amorphous HfO2 with 6.7 OH per nm², reaction C5H9O2* + H2O → tBuCOOH + OH* at a full inhibitor layer of pivalic acid (bound by tBuCOOH + OH* → C5H9O2* + H2O; 3.3 per nm²), 1.19 nm² cell / optB88-vdW//r²SCAN+rVV10 (remark: r2SCAN+rVV10 missed its lab check on layers' densities and losses; a higher saddle may lie on the way; includes a rearrangement of the surface; one patch of a glass that a learned potential made) / ΔE‡ (from the adsorbed state) 1.08 eV
O-precovered Ru(0001) (θ = 0.25 ML, hcp hollows, 2×2 structure), reaction Hf(OtBu)4 → Hf(OtBu)3* + OtBu* (Hf(OtBu)4 = tetrakis(tert-butoxo)hafnium), A = 1.76 nm², P = 10 Pa / transition-state theory on optB88-vdW//r²SCAN+rVV10 (remark: r2SCAN+rVV10 missed its lab check on sticking probabilities; includes a rearrangement of the surface; the product can fall back, so it assumes a further step that takes 1 s; the saddle covers only part of the step; the saddle may be that of another motion) / common logarithm of the net per-site reaction rate in s⁻¹ at 150 °C, competition from other reactions ignored 4.1 / common logarithm of the net per-site reaction rate in s⁻¹ at 250 °C, competition from other reactions ignored 4.0 / common logarithm of the net per-site reaction rate in s⁻¹ at 350 °C, competition from other reactions ignored 3.4 / common logarithm of the net per-site reaction rate in s⁻¹ at 450 °C, competition from other reactions ignored 0.6
a-SiO₂ (4.1 OH/nm²), tricarbonyl(trimethylenemethane)ruthenium adsorbed on a full inhibitor layer of octylphosphonic acid (bound by OctPO3H2 + OH* → PC8H18O3* + H2O; 4.1 per nm²), A = 1.45 nm², P = 10 Pa / transition-state theory on optB88-vdW//r²SCAN+rVV10 (remark: not checked against measurements; one patch of a glass that a learned potential made; the slab has a lower form; with estimated vibrations) / log10(equilibrium coverage) of the molecularly adsorbed species at 250 °C, as a fraction of sites and with reactions neglected -7.0
TiN(111), with a full layer of O in the places of the next N, and H on one O in three, carrying the product of O-H* + MoCp2H2 → O-MoH(C5H5)2* + H2, reaction MoH(C5H5)2* + H2 → MoH2(C5H5)2* + H* (with that H on an atom that held the fragment), A = 0.93 nm², P = 10 Pa / transition-state theory on rev-vdW-DF2//r²SCAN+rVV10 (remark: not checked against measurements; a structure isn't fully relaxed; the precursor's own reaction is doubtful; the reference surface relaxed to a lower form) / Arrhenius activation energy of the reaction from the adsorbed state at 250 °C 1.00 eV / base-10 logarithm of the unimolecular rate constant from the adsorbed state in s⁻¹ at 250 °C 1.5 / log10 of the probability of reaction per gas-surface collision at 250 °C -11.7
clean tungsten (110) surface, reaction [C4H9S]* + Hf(MeCp)2Me(OMe) → Me* + [C4H9S]Hf(MeCp)2(OMe) (Hf(MeCp)2Me(OMe) = methoxo(methyl)bis(methylcyclopentadienyl)hafnium) at a full inhibitor layer of butanethiol (bound by BuSH → C4H9S* + ½ H2; 6.1 per nm²), less one molecule per cell,, simulation cell cross-section 1.48 nm² / rev-vdW-DF2//r²SCAN+rVV10 (remark: not checked against measurements; from a constrained structure, not a true saddle; the reference layer relaxed to a lower form) / apparent barrier (transition state vs. separated reactants) 4.93 eV / ΔE‡ (from the adsorbed state) 5.57 eV
a-Al₂O₃ (7.2 OH/nm²), reaction O-H* + InCp → O-In* + CpH (InCp = (cyclopentadienyl)indium) at a full inhibitor layer of (dimethylamino)trimethylsilane (bound by SiMe3(NMe2) + H* → SiC3H9* + C2H7N; 2.7 per nm²), A = 1.11 nm², P = 10 Pa / transition-state theory on ωB97M-V//r²SCAN+rVV10 (remark: not checked against measurements; one patch of a glass that a learned potential made; the slab has a lower form; with estimated vibrations) / Arrhenius activation energy of the reaction from the adsorbed state at 250 °C 0.94 eV / base-10 logarithm of the unimolecular rate constant from the adsorbed state in s⁻¹ at 250 °C 3.4 / common logarithm of the rate coefficient for the reverse process (per second) at 250 °C 1.7 / log10 of the desorption rate constant of the gaseous product in s⁻¹ at 250 °C 12.2 / log10 of the probability of reaction per gas-surface collision at 250 °C -6.7
clean copper (111) surface, reaction Ru(EtCp)2 → C14H17Ru* + H* (by C-H scission; Ru(EtCp)2 = bis(ethylcyclopentadienyl)ruthenium) at a full inhibitor layer of octylphosphonic acid (bound by OctPO3H2 → PC8H18O3* + ½ H2; 5.4 per nm²), less one molecule per cell,, A = 1.48 nm², P = 10 Pa / transition-state theory on optB88-vdW//r²SCAN+rVV10 (remark: not checked against measurements; from a constrained structure, not a true saddle; the inhibitors move aside, over an unknown barrier; the reference layer relaxed to a lower form; with estimated vibrations) / Arrhenius activation energy of the reaction from the adsorbed state at 250 °C 3.55 eV / base-10 logarithm of the unimolecular rate constant from the adsorbed state in s⁻¹ at 250 °C -20.3 / log10 of the probability of reaction per gas-surface collision at 250 °C -33.4
NH₂/NH-terminated amorphous Si₃N₄ (4.3 NH₂/nm², 4.3 NH/nm²), reaction N-H* + HfCl4 → N-HfCl3* + HCl at a full inhibitor layer of phenol (bound by phenol → C6H5O* + H*; 1.7 per nm²), simulation cell cross-section 1.16 nm² / r²SCAN+rVV10 (remark: one patch of a glass that a learned potential made; the slab has a lower form) / transition-state Bader charge of the reacting H atom 0.34 e / transition-state Bader charge of the reacting Hf atom 2.52 e / transition-state Bader charge of the reacting Cl atom -0.35 e